Computed values

formula & system & theory & remark & electric quadrupole coupling constant C_Q of the O-17 nucleus [MHz] \\
\hline
amorphous InGaZnO4 with a low mass density of 5.53 g cm⁻³ & O atom (bonded to 2 In, 1 Ga and 1 Zn at 1.91 to 2.42 Å), defect-free, quenched sample 7 & r²SCAN with semicore states & such values missed their lab check; a learned potential made the glass; the sign means little, as η is near 1 & -2.72 \\